Task: estimate the r²SCAN+D3(BJ) result for a neutral selenium antisite on the tungsten site (next to 5 S and 1 Se) in W3TaS7Se in Pm, no. 6 (supercell of 24 atoms).
Answer: average nearest-neighbor outward relaxation at the defect site 0.089 angstrom and maximum host-atom displacement 0.155 angstrom

Q: What does HSEsol+SOC give for a (10-10)-oriented Al3PdZr2 surface in P63/mmc, no. 194 (4.6 Å slab)?
A: The work function Φ is 3.84 eV.

Q: What does PET-OMAD-S (machine-learned potential) give for a neutral magnesium antisite on the scandium site in ScY2Mg in P4mm, no. 99 (32-atom supercell, elemental reference states)?
A: The formation energy is -0.06 eV.

Task: estimate the DD-r²SCANH result for Y substituting for Mg in wurtzite MgTe in P63mc (1 in 24).
Answer: net spin magnetic moment per cell 1 μB

Q: What does optPBE-vdW give for NiCsC2N2Br in I4/mmm, no. 139?
A: The mean atomic volume is 21.3 A^3/atom.

Q: What does HSE06 give for the (100) surface of TiMo in Pmmn (4.4 Å film) (remark: doubtful: it includes the strain energy of another functional's geometry)?
A: The E_surf is 2.44 J/m2.

Q: What does r²SCAN+D4 give for a neutral tellurium antisite on the gallium site (site 2 of 3) in ordered In0.625Ga0.375Te0.125Se0.875 in P3m1, no. 156 (48-atom supercell, elemental reference states) (remark: doubtful: it includes the strain energy of another functional's geometry)?
A: The formation energy is 2.53 eV.

Task: estimate the r2SCAN result for a (100)-oriented Al2CaTe4 surface in P4/nbm, no. 125 (4.0 Å slab).
Answer: IP 5.71 eV

Task: estimate the SevenNet-0 (machine-learned potential) result for Cu3NiNbTi3 in Pmm2, no. 25.
Answer: Debye temperature derived from elastic moduli 303.1 K

Q: What does r2SCAN give for a neutral antimony vacancy in Ca2Sr3Sb3 in P63/mcm, no. 193 (supercell of 32 atoms)?
A: The average nearest-neighbor outward relaxation at the defect site is 0.020 angstrom and the maximum host-atom displacement is 0.223 angstrom.

Q: What does PBEsol give for Zn2Pt3V in P4/mmm, no. 123?
A: The mean atomic volume is 13.9 A^3/atom.

Task: estimate the LDA result for substitutional lead on the tantalum site in Ta2Ti3C4 in C2/m, no. 12 (1 in every 6 substituted).
Answer: electronic density of states near the Fermi level (within about 0.4 eV) 0.337 states/eV per atom

Task: estimate the PBEsol result for a neutral carbon vacancy in Y2CSe in P63/mmc, no. 194 (supercell of 32 atoms).
Answer: electronic density of states near the Fermi level (within about 0.4 eV) 0.247 states/eV per atom

Q: What does HSE06 give for a neutral oxygen vacancy (site 3 of 3) in LuYLa2O6 in P21/c, no. 14 (40-atom supercell, elemental reference states)?
A: The formation energy is 6.64 eV.

Task: estimate the r²SCAN+rVV10 result for In substituting for Sn (site 1 of 2) in Ni8AgCu4Sn3 in Pmmm (1 in 6).
Answer: electronic density of states near the Fermi level (within about 0.4 eV) 0.450 states/eV per atom

Task: estimate the mBEEF result for a (010)-oriented ordered Mg0.5Cd0.5S0.5Se0.5 surface in Pm, no. 6 (6.2 Å slab).
Answer: IP 6.39 eV

Task: estimate the optB86b-vdW result for Cu2MgO4 in Imma, no. 74.
Answer: electronic density of states near the Fermi level (within about 0.4 eV) 0.750 states/eV per atom, spin polarization around the Fermi energy -4.34 % and largest atomic spin magnetic moment 0.099 μB

Task: estimate the r²SCAN+rVV10 result for substitutional gold on the mercury site in mercury(II) cyanamide in P21/c, no. 14 (1 in every 8 substituted).
Answer: unit-cell parameter a 5.545 angstrom, b lattice parameter 7.006 angstrom, lattice parameter c 6.763 angstrom, doped-site bond distance d_avg, averaged over the 2 nearest neighbours 1.978 angstrom and change in cell volume per atom 0.317 %

Task: estimate the HSE06 result for a (001)-oriented CrLiGe2O6 surface in C2/c, no. 15 (10.2 Å slab).
Answer: electron affinity 4.29 eV

Q: What does HSE06 give for a neutral Rh interstitial in Zr3RhGa5 in P31m (27-atom cell)?
A: The electronic density of states near the Fermi level (within about 0.4 eV) is 0.294 states/eV per atom.

Q: What does PBEsol give for substitutional tantalum on the niobium site (3-fold site) in CuNb2CS2 in P3m1, no. 156 (1 in every 8 substituted)?
A: The electronic density of states near the Fermi level (within about 0.4 eV) is 0.279 states/eV per atom.

Task: estimate the TASK result for a 2D sheet of HfSnSe3 in P21/m, no. 11 (1-layer-thick film).
Answer: IP 5.09 eV

Task: estimate the PBEsol result for a neutral oxygen vacancy (next to 2 Ga and 2 V) in Ga2VO4 in Imma, no. 74 (28-atom supercell, elemental reference states).
Answer: formation energy 3.70 eV

Task: estimate the OFR2 result for substitutional silver on the palladium site in L12 Pd3Ti (1 in every 24 substituted) (remark: doubtful: it includes the strain energy of another functional's geometry).
Answer: substitutional energy 1.35 eV